DFT results

Formula; Space group; Functional; Result
Zr2Cu2In; P42/mnm; r2SCAN meta-GGA; "In quadrupolar coupling constant CQ (absolute value) 167 MHz; max. NQR freq. (In) 27.8 MHz"
KNaReH9; Pnma; r2SCAN meta-GGA; "Na quadrupolar coupling constant CQ (absolute value) 0.637 MHz; max. NQR freq. (Na) 0.324 MHz; Re-site Vzz -3.22 ×10²¹ V/m²; Re-site field-gradient asymmetry parameter 0.39; Re quadrupolar coupling constant CQ (absolute value) 151 MHz; max. NQR freq. (Re) 44.0 MHz"
BaMnO2Se; Cmcm; r2SCAN meta-GGA; "Mn quadrupolar coupling constant CQ (absolute value) 85.8 MHz; max. NQR freq. (Mn) 25.7 MHz; O-site Vzz -4.21 ×10²¹ V/m²; O-site field-gradient asymmetry parameter 0.49; O quadrupolar coupling constant CQ (absolute value) 2.61 MHz; max. NQR freq. (O) 0.750 MHz"
Ca3Cu2Zn2Si4; Immm; r2SCAN meta-GGA; "Zn quadrupolar coupling constant CQ (absolute value) 27.0 MHz; max. NQR freq. (Zn) 8.08 MHz"
CaIn6Bi2; C2/m; r2SCAN+rVV10; "Bi quadrupolar coupling constant CQ (absolute value) 365 MHz; max. NQR freq. (Bi) 59.8 MHz"
BaHgGa2Br8; R-3; r2SCAN+rVV10; "Ga quadrupolar coupling constant CQ (absolute value) 21.7 MHz; max. NQR freq. (Ga) 10.9 MHz"
Ta4GaP; P4/mcc; r2SCAN meta-GGA; "Ga quadrupolar coupling constant CQ (absolute value) 29.5 MHz; max. NQR freq. (Ga) 14.8 MHz; P-site Vzz 6.69 ×10²¹ V/m²; P-site field-gradient asymmetry parameter 0.00"
Cu2OF2; Fddd; r2SCAN+U; "O quadrupolar coupling constant CQ (absolute value) 2.69 MHz; max. NQR freq. (O) 0.807 MHz; F-site Vzz -8.46 ×10²¹ V/m²; F-site field-gradient asymmetry parameter 0.32"
K2PdBr2Cl2; Cmmm; r2SCAN+rVV10; "Br quadrupolar coupling constant CQ (absolute value) 280 MHz; max. NQR freq. (Br) 140 MHz; Cl-site Vzz 16.9 ×10²¹ V/m²; Cl-site field-gradient asymmetry parameter 0.15; Cl quadrupolar coupling constant CQ (absolute value) 33.5 MHz; max. NQR freq. (Cl) 16.8 MHz"
K3InBi2; Ibam; r2SCAN+rVV10; "Bi quadrupolar coupling constant CQ (absolute value) 600 MHz; max. NQR freq. (Bi) 100 MHz"
Hf2ZnAl3; R-3m; r2SCAN meta-GGA; "Zn quadrupolar coupling constant CQ (absolute value) 5.30 MHz; max. NQR freq. (Zn) 1.59 MHz; Al-site Vzz 0.90 ×10²¹ V/m²; Al-site field-gradient asymmetry parameter 0.28; Al quadrupolar coupling constant CQ (absolute value) 3.20 MHz; max. NQR freq. (Al) 0.945 MHz"
Hf3CuAl3Si2; P-62m; r2SCAN meta-GGA; "Cu quadrupolar coupling constant CQ (absolute value) 10.4 MHz; max. NQR freq. (Cu) 5.18 MHz; Al-site Vzz -0.92 ×10²¹ V/m²; Al-site field-gradient asymmetry parameter 0.88; Al quadrupolar coupling constant CQ (absolute value) 3.25 MHz; max. NQR freq. (Al) 0.877 MHz"
RbK2TaTe4; I-42m; r2SCAN+rVV10; "K quadrupolar coupling constant CQ (absolute value) 3.11 MHz; max. NQR freq. (K) 1.56 MHz; Ta-site Vzz 0.65 ×10²¹ V/m²; Ta-site field-gradient asymmetry parameter 0.00; Ta quadrupolar coupling constant CQ (absolute value) 49.8 MHz; max. NQR freq. (Ta) 10.7 MHz"
BaAu9In2; R-3m; r2SCAN meta-GGA; "In quadrupolar coupling constant CQ (absolute value) 56.5 MHz; max. NQR freq. (In) 9.42 MHz"
GdCu2InO4; P-3m1; r2SCAN meta-GGA; "Cu quadrupolar coupling constant CQ (absolute value) 47.2 MHz; max. NQR freq. (Cu) 23.6 MHz; In-site Vzz 10.8 ×10²¹ V/m²; In-site field-gradient asymmetry parameter 0.00; In quadrupolar coupling constant CQ (absolute value) 202 MHz; max. NQR freq. (In) 33.6 MHz"
BaScZn10; Pmmm; r2SCAN meta-GGA; "Sc quadrupolar coupling constant CQ (absolute value) 7.00 MHz; max. NQR freq. (Sc) 1.45 MHz"